Q: What does rev-vdW-DF2 give for the band of the O-H stretch of weakly hydrogen-bonded OH bonded to Si (the lower in wavenumber of 2 such; 3 modes per cell) at the reacting site before the step O-H* + Hf(OMe)4 → O-Hf(OMe)3* + MeOH on α-cristobalite SiO2(101) with a single-silanol density of 4.9 nm⁻² (1.6 nm² per periodic cell) (remark: not checked against measurements)?
A: The absolute IR intensity A per cell (E-field perpendicular to the surface) is 50 km/mol.